crystal & symmetry & case & theory & remark & result \\
\hline
CdPb$_2$S$_3$ & I4/mmm, No. 139 & +1.5% biaxial strain in the (110) plane, other dimensions held & DFT-r2SCAN & - & E$_{strain}$ 4.071 meV per atom; mean biaxial stress (tension positive) 1.617 GPa \\
Cu$_5$AgNi$_2$ & C2/m, No. 12 & +2% biaxial strain in the (010) plane, other dimensions held & EAM (force field) & - & E$_{strain}$ 7.903 meV per atom; mean biaxial stress (tension positive) 4.853 GPa \\
PdSe$_2$ & P2$_1$/c, No. 14 & -1% biaxial strain in the (010) plane & optPBE-vdW & - & E$_{strain}$ 1.471 meV per atom; mean biaxial stress (tension positive) -0.963 GPa \\
Mg3P2 & C2/m & -1.6% biaxial strain in the (001) plane & mBEEF & - & E$_{strain}$ 4.685 meV per atom; mean biaxial stress (tension positive) -2.398 GPa \\
zinc blende HgS & - & -3.6% uniaxial strain along [111] & DFT (LDA) & - & E$_{strain}$ 5.057 meV per atom; σ (uniaxial, tension positive) -1.689 GPa \\
Ag$_2$O$_3$ & Fdd2, No. 43 & +3.38% shear strain between [010] and [001] & DFT-PBEsol & - & E$_{strain}$ 2.203 meV per atom; shear stress 1.689 GPa \\
Ta$_5$Ti$_2$ & R$\bar{3}$m, No. 166 & +2% uniaxial strain along [11-20], other dimensions held & PET-MAD-S 1.6 (machine-learned potential) & - & E$_{strain}$ 4.001 meV per atom; σ (uniaxial, tension positive) 3.526 GPa \\
AlZn$_2$Au$_4$ & I4/mmm, No. 139 & +2.4% biaxial strain in the (001) plane, other dimensions held & DFT-PBEsol & doubtful & E$_{strain}$ 14.80 meV per atom \\
MoW$_3$Se$_4$Te$_4$ & Cm, No. 8 & +2% uniaxial strain along [100] & r²SCAN+D3(BJ) & - & E$_{strain}$ 0.988 meV per atom; σ (uniaxial, tension positive) 0.729 GPa \\
Rh$_3$MnHf$_4$ & P4/mmm, No. 123 & +2.4% uniaxial strain along [110], other dimensions held & DFT-PBEsol & doubtful & E$_{strain}$ 7.413 meV per atom \\
InSn$_2$AgTe$_4$ & P2/m, No. 10 & +3% biaxial strain in the (100) plane, other dimensions held & PET-OMAD-S (machine-learned potential) & - & E$_{strain}$ 16.29 meV per atom; mean biaxial stress (tension positive) 2.836 GPa \\
tellurobismuthite (Bi$_2$Te$_3$) & - & +0.8% uniaxial strain along [0001] & DFT (LDA) & - & E$_{strain}$ 0.233 meV per atom; σ (uniaxial, tension positive) 0.274 GPa \\
AuIn2 & Fm-3m & +0.75% uniaxial strain along [111] & PET-MAD-S 1.6 (machine-learned potential) & - & E$_{strain}$ 0.147 meV per atom; σ (uniaxial, tension positive) 0.304 GPa \\
ordered GaSb$_{0.25}$As$_{0.75}$ & Cm, No. 8 & -1.5% uniaxial strain along [001] & GFN1-xTB (tight binding) & - & E$_{strain}$ 1.331 meV per atom; σ (uniaxial, tension positive) -1.117 GPa \\
Co$_6$TiGe$_6$ & P6/mmm, No. 191 & -3% uniaxial strain along [11-20], other dimensions held & DFT-r2SCAN & - & E$_{strain}$ 12.67 meV per atom; σ (uniaxial, tension positive) -10.78 GPa \\
HgSn$_3$Pb$_2$Te$_6$ & C2/m, No. 12 & -0.8% uniaxial strain along [010] & DFT-r2SCAN & doubtful & E$_{strain}$ 0.385 meV per atom \\
Al$_5$In$_2$As$_4$Sb$_3$ & R3m, No. 160 & +1.5% uniaxial strain along [0001], other dimensions held & DFT-PBEsol & - & E$_{strain}$ 2.090 meV per atom; σ (uniaxial, tension positive) 1.648 GPa \\
CuLaBaS$_2$Se & Cmcm, No. 63 & +3% biaxial strain in the (100) plane, other dimensions held & SevenNet-l3i5 (machine-learned potential) & - & E$_{strain}$ 13.13 meV per atom; mean biaxial stress (tension positive) 2.427 GPa \\
h-WO$_3$ & P6/mmm, No. 191 & +1% biaxial strain in the (11-20) plane & PET-OMat-S (machine-learned potential) & - & E$_{strain}$ 4.312 meV per atom; mean biaxial stress (tension positive) 4.378 GPa \\
CoW$_4$Nb$_5$ & P4/mmm, No. 123 & +1.5% biaxial strain in the (100) plane & SevenNet-0 (machine-learned potential) & not the ground state & E$_{strain}$ 4.550 meV per atom; mean biaxial stress (tension positive) 2.934 GPa \\
CoV$_3$ & Pm$\bar{3}$n, No. 223 & +3% uniaxial strain along [110] & PET-OMat-S (machine-learned potential) & - & E$_{strain}$ 7.748 meV per atom; σ (uniaxial, tension positive) 6.755 GPa \\
Ga$_5$NiLu & P4/mmm, No. 123 & +4.5% biaxial strain in the (001) plane, other dimensions held & PET-MAD-S 1.6 (machine-learned potential) & - & E$_{strain}$ 35.27 meV per atom; mean biaxial stress (tension positive) 6.875 GPa \\
Sn$_3$GaIn$_2$Ag$_2$ & C222, No. 21 & +1% biaxial strain in the (100) plane & PET-OMat-S (machine-learned potential) & doubtful: it relaxed to a cell whose proportions differ from the given one's by over 8% & E$_{strain}$ 0.638 meV per atom; mean biaxial stress (tension positive) 0.393 GPa \\
Pt$_3$CoGeSi$_3$ & Pm, No. 6 & -1.6% biaxial strain in the (010) plane & MACE-MPA-0 (machine-learned potential) & - & E$_{strain}$ 5.308 meV per atom; mean biaxial stress (tension positive) -3.600 GPa \\